Calculated properties

bare RuAl (110) substrate, Ti atom (in Br3Ti; bonded to 3 Br, and to Ru and 2 Al of the surface) of reacted TiBr4 (split into Br3Ti (on Al and Ru) and Br (on Ru)), coverage 1.00 per nm² by r2SCAN+rVV10 (remark: other products may be lower) -> shortest bond length Ti-Br 2.50 Å, longest bond length Ti-Br 2.54 Å, bond length Ti-Ru (to the surface) 2.13 Å, bond length Ti-Al (to the surface) 3.13 Å, height above the adsorbate-free surface's top heavy atom 2.1 Å
a-Al2O3 functionalized with OH at 7.2 groups/nm², Ti atom (bonded to 4 Br, and to 2 O of the surface) of intact adsorbed TiBr4, coverage 0.90 per nm² by r2SCAN+rVV10 (remark: one small patch, and a learned potential made the glass; the surface is metastable, as it has a lower form; partly dissociated, with a bond stretched by over 18%; a bond of the surface opens) -> shortest bond length Ti-Br 2.40 Å, longest bond length Ti-Br 2.85 Å, shortest bond length Ti-O (to the surface) 1.97 Å, longest bond length Ti-O (to the surface) 2.04 Å, height above the adsorbate-free surface's top heavy atom 0.2 Å